Simulation summary

pristine molybdenum (110) substrate, surface Mo atom (bonded to 10 Mo, and to O and C of the adsorbate; level with the adsorbate-free surface's top heavy atom; one of 2 alike) beside intact adsorbed RuCpEt(CO)2, adsorbed at an areal density of 0.89/nm² by PBEsol ΔSCF on r2SCAN+rVV10 geometries (remark: its lab check passed, but had no case like this) → core-level Mo 3d5/2 binding energy (from the Fermi level, calibrated to one measured line) 227.79 eV, core-level Mo 3d5/2 binding-energy shift (relative to the substrate's own line) -0.10 eV